the gas-phase dissociation SnMe3Ph → SnMe2Ph + CH3 was studied in PBE0-D3(BJ)//ωB97X-D3(BJ) (remark: not checked against measurements), where its BDE at 0 K equals 2.86 eV.

Within r2SCAN-D4//ωB97X-D3(BJ), the gas-phase dissociation CuCl(thf) → Cu(thf) + Cl (thf: tetrahydrofuran) (remark: not checked against measurements) is found to have a BDE at 0 K of 4.93 eV.

Within PBE0-D3(BJ)//ωB97X-D3(BJ), Br atom loss from gaseous SiOClBr to form SiOCl (remark: not checked against measurements) is found to have a BDE at 0 K of 3.57 eV.

Within r2SCAN-D4//ωB97X-D3(BJ), the gas-phase dissociation SiMeI → SiMe + I (remark: not checked against measurements) is found to have a BDE at 0 K of 3.08 eV.

Within ωB97M-V//ωB97X-D3(BJ), the gas-phase dissociation SiH3(iBu) → SiH2(iBu) + H (remark: not checked against measurements) is found to have a BDE at 0 K of 3.95 eV.

I atom loss from gaseous BiI$_2$ to form BiI was studied in PBE0-D3(BJ)//ωB97X-D3(BJ) (remark: not checked against measurements), where its BDE at 0 K equals 1.80 eV.

Within r2SCAN-D4//ωB97X-D3(BJ), the gas-phase dissociation Ge(OH)(hfac) → Ge(hfac) + OH (hfac: hexafluoroacetylacetonato) (remark: not checked against measurements) is found to have a BDE at 0 K of 3.72 eV.

Within ωB97M-V//ωB97X-D3(BJ), the gas-phase dissociation AsH(NMe2) → AsH + NMe2 (remark: not checked against measurements) is found to have a BDE at 0 K of 2.34 eV.

Within CCSD(T)//ωB97X-D3(BJ), H atom loss from gaseous GeH$_3$Cl to form GeH$_2$Cl (remark: not checked against measurements) is found to have a BDE at 0 K of 3.56 eV.

the gas-phase dissociation GaMe2Et → GaMeEt + CH3 was studied in PBE0-D3(BJ)//ωB97X-D3(BJ) (remark: not checked against measurements), where its BDE at 0 K equals 3.11 eV.

the gas-phase dissociation IrMeCl2 → IrCl2 + CH3 was studied in ωB97M-V//ωB97X-D3(BJ) (remark: not checked against measurements), where its BDE at 0 K equals 2.24 eV.

the gas-phase dissociation InH3(py) → InH3 + pyridine (py: pyridine) was studied in B2GP-PLYP-D3(BJ)//ωB97X-D3(BJ) (remark: not checked against measurements), where its BDE at 0 K equals 0.88 eV.

the gas-phase dissociation ZrCl3(OiPr) → ZrCl3 + OiPr was studied in PBE0-D3(BJ)//ωB97X-D3(BJ) (remark: not checked against measurements), where its BDE at 0 K equals 4.95 eV.

Within B2GP-PLYP-D3(BJ)//ωB97X-D3(BJ), the removal of CF$_3$ from gaseous C$_2$F$_5$Cl to leave CF$_2$Cl (parent molecule: chloropentafluoroethane) (remark: not checked against measurements) is found to have a BDE at 0 K of 3.82 eV.

the gas-phase dissociation Zn(EtCp)2 → Zn(EtCp) + EtCp was studied in PBE0-D3(BJ)//ωB97X-D3(BJ) (remark: not checked against measurements), where its BDE at 0 K equals 2.47 eV.

the removal of CO from gaseous SnH$_2$(CO) to leave SnH$_2$ was studied in PBE0-D3(BJ)//ωB97X-D3(BJ) (remark: not checked against measurements), where its BDE at 0 K equals 0.54 eV.